Calculated properties

The recoil ejection of SiH3 from the surface of Si(111) surface capped with one H per outermost atom and then modified by adding HCl at an areal density of 3.5 nm⁻² (SiH3 with 1 Si-Si bond to the surface given 3.985 eV of translational energy straight out along the normal, its Si starting 0.89 Å under the highest atom, single run in a 1.15 nm² cell at 0 K) was studied in r²SCAN molecular dynamics, where its maximum substrate atom displacement at the moment of SiH3 escape equals 1.64 Å.
Within PBEsol ΔSCF on r²SCAN+rVV10 geometries, a surface Hf atom (bonded to 6 O, and to N of the adsorbate; 1.9 Å below the adsorbate-free surface's top heavy atom) beside the adsorbed product of the step O-H* + Sn(NMe2)4 → O-Sn(NMe2)3* + HNMe2 on (-111)-oriented monoclinic HfO2 with a hydroxylated surface holding 2.3 terminal OH, 2.3 bridged OH and 2.3 H2O per square nanometre (surface coverage 0.76 nm⁻²) (remark: its lab check passed, but had no case like this; its calibration, in a metal, may not carry over; the product may have lower forms; less sure for a transition metal in a compound) is found to have an EB(Hf 4f7/2) (adsorbate-free surface E_vac = 0, calibrated to one experimental line) of 20.59 eV.
Within r²SCAN ΔSCF on r²SCAN+rVV10 geometries, a C atom (bonded to H, O and 2 C) of intact adsorbed iPrOH on bare bixbyite In2O3(111) (coverage 0.56 per nm²) (remark: not checked against measurements) is found to have a core-level C 1s binding-energy shift relative to C bonded to H, O and 2 C in gaseous iPrOH of -0.17 eV, an initial-state part of the C 1s shift (relative to C bonded to H, O and 2 C in gaseous iPrOH) of 1.07 eV and a final-state (screening) part of the C 1s shift (relative to C bonded to H, O and 2 C in gaseous iPrOH) of -1.24 eV.
Within harmonic transition-state theory on optB88-vdW//rev-vdW-DF2, the reaction Al(dmap)(CH3)2* → Al(dmap)(CH3)* + CH3* on Al-terminated Ni2Al3(10-11) (dmap: 1-dimethylamino-2-propoxide) (remark: the same calculation in rev-vdW-DF2 missed its lab check on barriers; the saddle has no imaginary mode on a rigid slab) is found to have a log10 of the forward rate constant in s⁻¹ at 200 °C of 7.9, a log10 of the forward rate constant in s⁻¹ at 300 °C of 8.6, a log10 of the forward rate constant in s⁻¹ at 400 °C of 9.0, a log10 of the reverse rate coefficient in s⁻¹ per surface site at 300 °C, for unit coverages of the reacting species of 1.5 and a log10 of the reactive uptake coefficient per gas-surface collision at T = 300 °C of 0.0.
Within DD-r²SCAN, a Hf–W defect pair (Hf_In–W_In) in monoclinic ZnGaInO4 (P2/m, no. 10) (ordered cation sublattice, on the In site of 6 O neighbours (2.19 Å mean bond length) and the In site of 6 O neighbours (2.19 Å mean bond length), net spin 1 μB at +3, 2 μB at +2, in a metastable state at +2) (remark: the pair isn't bound at some charges; such values missed their lab check) is found to have an emission bandwidth at 0 K for hole capture by a center of charge +2 of 0.51 eV.
An O atom (bonded to 2 In and 1 Zn; 2.94 Å from the defect) at an O vacancy (charge +2; the missing O was bonded to 1 In, 1 Ga and 2 Zn; nearest metals Ga at 2.1 Å, Zn at 2.4 Å, In at 2.6 Å, Zn at 2.8 Å and In at 3.1 Å) in amorphous In-Ga-Zn-O (In:Ga:Zn = 2:1:2) was studied in r2SCAN (remark: not checked against measurements; a learned potential made the glass; includes a lasting rearrangement of the glass; without the cell's charged background, about 0.2 eV higher per unit of positive charge; with the core hole its sign may differ), where its O 1s binding energy shift without final-state effects, relative to the O average in the defect-free film equals -0.53 eV and its initial-state oxygen 1s core-electron binding energy minus that of the same atom without the defect equals 0.18 eV.
Within r2SCAN, Cd diffusion by exchange with a vacancy in tetragonal Al2Cu (I4/mcm, no. 140) (occupying the Al lattice site, associated with a missing Al atom) is found to have a Q_Bader(Cd), lowest-energy state of 0.11 e, a Cd magnetic moment in the lowest-energy configuration of 0 μB, a relaxation volume in the lowest-energy state of -0.2 Å³, a d_min(Cd-Cu) in the lowest-energy configuration of 2.75 Å and a d_min(Cd-Al) in the lowest-energy configuration of 2.95 Å.
Within LAK on r²SCAN geometries, beta-Ga2O3 (C2/m) containing 1.6×10²¹ rhenium atoms per cubic centimeter in place of 4.17% of its gallium atoms (periodically repeated neutral dopants, site with 6 O neighbors and point symmetry m, r2SCAN lattice constants of the pristine host, no SOC) (remark: not checked against measurements; dopant states pin the Fermi level, so the carrier count is an estimate) is found to have a dopant-induced VB edge shift (host-core reference) of -0.055 eV, an unfolded spectral weight of the valence band maximum of 97 %, a fraction of the valence band edge state on rhenium of 0.1 %, a minority-minus-majority spin splitting of the valence band maximum (VBM) of 0.018 eV, a CBM energy of the doped crystal relative to the pristine CBM, after alignment at the host cores of 0.075 eV and a Bloch character retained by the conduction band edge of 95 %.
Within r²SCAN+rVV10, the removal of one surface atom as NH3(g) on rearranged form of bare β-Si3N4(0001), after adsorbing 5.3 H per nm² (1.50 nm² cell) (remark: not checked against measurements; a rebuilt layer, which a real surface needn't reach; an upper bound) is found to have a removal energy at the easiest site found, with any ligands taken from the surface of 4.61 eV.
the aqueous cleavage of the In-O bond of [In(OH)3-OSi(OH)3]⁻ (a cluster model of a silicate of In) by H2O2 (keeping its O-O bond) (plus 3 explicit H2O, etchant conc. 1 M, route beginning with attachment of the incoming group to the metal) was studied in r²SCAN-D4/SMD//B3LYP-D4 (remark: this method missed its lab check; includes the metal's uptake of water; the metal may hold too few waters; forms with a further bridge, which can be much lower, were left out), where its free energy of the product complex with respect to the isolated reactants at 25 °C equals -15.0 kJ/mol.
An O atom (neighbours Ga at 1.83 Å (which has 4 O), Ga at 1.92 Å (5 O), Ga at 2.05 Å (5 O)) in a-GaZnO (Ga:Zn = 5:1) (quenched sample no. 6, free of defects) was studied in LAK ΔSCF on r²SCAN geometries (remark: not checked against measurements; a learned potential made the glass), where its O 1s core-level shift (CLS) from the mean O binding energy in the pristine film equals -0.09 eV.
the reaction Si2H6* + Br* → SiH3SiH2* + HBr* on Si-terminated tetragonal WSi2(112) precovered with 6.4 Br per nm² (in-plane cell area 1.24 nm²) was studied in harmonic transition-state theory on optB88-vdW//rev-vdW-DF2 (remark: the same calculation in rev-vdW-DF2 missed its lab check on clean surfaces' barriers; the surface itself rearranges; the layer rearranges into a higher form than its reference, and a lower one may exist; the layer has a lower arrangement that the search missed), where its log10 of the forward rate constant in site⁻¹ s⁻¹ at 200 °C and unit coverages equals -10.5, its log10 of the forward rate constant in site⁻¹ s⁻¹ at 300 °C and unit coverages equals -6.5 and its log10 of the forward rate constant in site⁻¹ s⁻¹ at 400 °C and unit coverages equals -3.7.